Computed values

Compound & Case & Functional & Remark & log10(D [cm²/s]) (q = +1, T = 100 °C) & log10(D [cm²/s]) (q = +1, T = 200 °C) & log10(D [cm²/s]) (q = +1, T = 300 °C) & log10(D [cm²/s]) (q = +1, T = 400 °C) \\
\hline
hydrogen interstitial in low-density a-InGaZnO4 with a density of 5.24 g cm⁻³ & 168-atom supercell, sample 7 & r²SCAN + transition-state theory & a learned potential made the glass; the activation energy is too high, to judge by measurements & -18.9 & -15.2 & -12.8 & -11.1 \\